zinc-blende GaSb (F-43m), Cl on Sb's site, charge +2 | r2SCAN | chlorine–gallium distance for the 2 closest gallium neighbors 2.61 Å | 3rd to 4th shortest Cl–Ga interatomic distance 3.20 Å